Ag2ScInS4 in R-3m by r2SCAN+rVV10 → formation energy -0.98 eV per atom
Hg3SbS4Cl in P63mc by DFT-r2SCAN → volume 26.2 Å³ per atom